Calculated properties

PBEsol on rescaled r²SCAN geometries gives a free-standing (0001) nanofilm (thickness 2.32 nm) of Ti in P6₃/mmc, #194 (10 atomic layers, 300 K, current along [11-20]) (remark: not checked against measurements; functionals differ widely on its moments) a ballistic conductance per width (Fermi level shifted by -0.2 eV) of 21.7 G₀/nm, a ballistic conductance per width (Fermi level shifted by -0.1 eV) of 22.6 G₀/nm, a ballistic conductance per width (Fermi level shifted by +0.1 eV) of 26.0 G₀/nm and a ballistic conductance per width (Fermi level shifted by +0.2 eV) of 30.6 G₀/nm. RPBE//rev-vdW-DF2 predicts that the reaction 2 Ru(Me-amd)2(CO)2(g) + 3 SiH3CH3(g) → Ru2Si3(s) + 4 CH3NCCH2(g) + 3/2 C2H2(g) + 4 HCN(g) + 4 CO(g) + 27/2 H2(g) (Me-amd: N,N'-dimethylacetamidinate) (remark: this method missed its lab check, putting depositions too far uphill) has an electronic reaction energy of 17.52 eV, a reaction free energy with each gas at 1 bar (200 °C) of 0.26 eV, a reaction free energy with each gas at 1 bar (300 °C) of -2.72 eV and a reaction free energy with each gas at 1 bar (400 °C) of -5.72 eV. transition-state theory on r²SCAN+rVV10 predicts that the reaction O-H* + O-Sn(OH)3* → (O)2Sn(OH)2* + H2O (condensation; following O-H* + SnCl4 → O-SnCl3* + HCl and then O-SnCl3* + H2O → O-SnCl2(OH)* + HCl and then O-SnCl2(OH)* + H2O → O-SnCl(OH)2* + HCl and then O-SnCl(OH)2* + H2O → O-Sn(OH)3* + HCl; the grafted Sn is bonded to one O and two OH of the surface) on hydroxylated α-Al₂O₃(0001), with 15.3 bridging OH per nm² (1.37 nm² cell) (remark: not checked against measurements; a higher saddle may lie on the way; the products lie above the transition state) has a log10 of the rate constant of crossing the barrier in s⁻¹ (100 °C) of 5.2, a log10 of the rate constant of crossing the barrier in s⁻¹ (200 °C) of 6.7, a log10 of the rate constant of crossing the barrier in s⁻¹ (300 °C) of 7.7 and a log10 of the rate constant of crossing the barrier in s⁻¹ (400 °C) of 8.3. r²SCAN gives Sc on Hf's site next to Si on Hf's site in HfO2 in Pca21 (in its lowest form at each charge) (remark: the pair may not be bound; not checked against measurements) a relaxation volume (charge -3, Fermi level at the valence band top) of 10.3 Å³, a relaxation volume (charge -3, Fermi level at the conduction band bottom) of 5.0 Å³, a slope of the formation energy with tensile biaxial strain in the (001) plane (charge -3, Fermi level at the valence band top) of -246 meV/% and a slope of the formation energy with tensile strain under uniaxial stress along [100] (charge -3, Fermi level at the valence band top) of -18 meV/%. HSE06 predicts that substitutional barium on the aluminum site in luzonite Ga₀.₇₅Al₀.₂₅As in P4̄3m, #215 (an ordered alloy) (remark: not checked against measurements) has a transition level above valence band (+1/0) of 0.29 eV, a transition level below conduction band (+1/0) of 1.38 eV, a transition level above valence band (0/-1) of 0.67 eV and a transition level below conduction band (0/-1) of 1.00 eV. r²SCAN predicts that an O atom (bonded to 2 Ga and 1 Zn; 3.60 Å from the defect) at an O vacancy (charge +2; the missing O was bonded to 2 Ga; nearest metals Ga at 1.6 Å, Ga at 2.7 Å, Zn at 2.8 Å, Ga at 3.1 Å and In at 3.5 Å) in amorphous oxide with a metal composition of In:Ga:Zn = 1:3:2 (remark: not checked against measurements; a learned potential made the glass; includes a lasting rearrangement of the glass; without the cell's charged background, about 0.2 eV higher per unit of positive charge; with the core hole its sign may differ) has an initial-state O 1s binding-energy shift (relative to its element's mean in the defect-free film) of 0.28 eV and an initial-state O 1s binding-energy shift (relative to the same atom without the defect) of 0.29 eV. PBEsol gives the band of the C-H stretch of CH bonded to two C and Co (5 modes per cell) at the reacting site after the step CoCp(CO)2 → Co(C5H5)(CO)* + CO* on clean Ir(111) (1.0 nm² cell) (remark: not checked against measurements; the product may have lower forms) an infrared intensity (per cell, field normal to the surface) of 0.4 km/mol. r²SCAN on HSE06 geometries predicts that substitutional boron adjacent to substitutional magnesium in diamond (C) (charge +1, spin 1, about C3v symmetry, nucleus: C with 3 C at 1.48 to 1.50 Å and 1 Mg at 1.92 Å, with the most spin, mean of 3 alike) has a net spin on the atom (in its Voronoi cell) of 0.393 electrons. PBEsol ΔSCF on r²SCAN+rVV10 geometries gives a C atom (bonded to H, 2 C and Ru, and to Ni of the surface) of intact adsorbed Ru(EtCp)2 on clean (010) face of orthorhombic NiSi (Pnma, shortest axis b) (coverage 0.44 per nm²) (remark: its lab check passed, but had no case like this; the thin slab distorts; the surface is metastable, as it has a lower form; partly dissociated, with a bond stretched by over 18%) a core-level C 1s binding energy (from the Fermi level, calibrated to one measured line) of 284.73 eV. scalar-relativistic CCSD(T) predicts that the Ru + Tl system (two neutral atoms in free space) (lowest electronic state found, head-on collision, by centre-of-mass energy) (remark: not checked against measurements; lacks spin-orbit coupling, which matters here) has a distance of closest approach (at 1 eV) of 2.068 Å, a distance of closest approach (at 3 eV) of 1.972 Å and a distance of closest approach (at 100 eV) of 1.250 Å. r²SCAN ΔSCF on r²SCAN+rVV10 geometries gives a surface Co atom (bonded to 9 Co, and to Cl and Mo of the adsorbate; 0.1 Å above the adsorbate-free surface's top heavy atom; one of 2 alike) beside intact adsorbed MoOCl4 on clean Co(0001) (coverage 1.19 per nm²) (remark: its lab check passed, but had no case like this; its calibration, in a metal, may not carry over; at best metastable, as a reacted form is lower; about the mean of a spin-split line) a core-level Co 2p3/2 binding energy (from the Fermi level, calibrated to one measured line) of 778.20 eV. r²SCAN+rVV10 gives iPrOH adsorbed on fluorinated anatase TiO2(101), with 5.2 terminal F and 5.2 bridging F per nm² (coverage 0.86 per nm², intact) a deformation energy of the surface of 1.01 eV, a deformation energy of the adsorbate of 0.09 eV, an interaction energy of the deformed adsorbate and surface of -1.83 eV and a nonlocal dispersion term of the adsorption energy of -0.33 eV. PBEsol gives randomly distributed substitutional Ge on Al sites in RuAl in Pm3̄m, #221 (25.0 per 100 lattice sites, or 50% of the Al sites) a typical distance from Al to the nearest Al of 2.92 Å, a typical distance from Al to the nearest Ge of 2.96 Å, a typical distance from Al to the nearest Ru of 2.56 Å, a typical distance from Ge to the nearest Ge of 3.01 Å, a typical distance from Ge to the nearest Ru of 2.53 Å and a typical distance from Ru to the nearest Ru of 2.93 Å. HSE06 on r²SCAN geometries gives heavily doped InP (F-43m) with 3.12% substitution of P by Sb ([Sb] = 6.1×10²⁰ cm⁻³) (periodic array of neutral dopants, at the undoped r2SCAN+rVV10 lattice, no spin-orbit coupling) (remark: not checked against measurements) a shift of the valence band edge on doping (aligned at the host's cores) of 0.071 eV, a spectral weight kept by the valence band edge of 95 %, a share of the valence band edge on Sb of 8.4 %, a shift of the conduction band edge on doping (aligned at the host's cores) of 0.032 eV, a spectral weight kept by the conduction band edge of 97 % and a share of the conduction band edge on Sb of 0.9 %. r²SCAN predicts that Si3Ge (P-4m2) with Sn on 0.521% of the Si sites (1.9×10²⁰ cm⁻³) (ordered alloy, periodic array of neutral dopants, site beside 2 Si and 2 Ge, at the undoped r2SCAN lattice, site symmetry mm2, no spin-orbit coupling) (remark: not checked against measurements; another form is close in energy, and other methods may prefer it) has a band velocity relative to the undoped band's (corrected for the array's band folding, conduction band, at the level that one electron per dopant would reach) of 1, a spectral weight kept by the unfolded band (conduction band, at the level that one electron per dopant would reach) of 100 %, a share of the band on Sn (conduction band, at the level that one electron per dopant would reach) of 0.5 % and a share of the band on the replaced atom before doping (conduction band, at the level that one electron per dopant would reach) of 0.4 %. r²SCAN+rVV10 on rev-vdW-DF2 geometries gives an ordered monolayer of the thiol C4H10S (R-SH → RS* + ½ H2, R = butyl) on uncoated W₂N(001) in the tetragonal β-Mo₂N structure type (remark: not checked against measurements; the uncoated surface has a lower, rebuilt form; a small difference, which magnifies errors) a reaction energy per added molecule (on going from 3.64 to 5.46 per nm², negative if favourable) of -2.7 eV.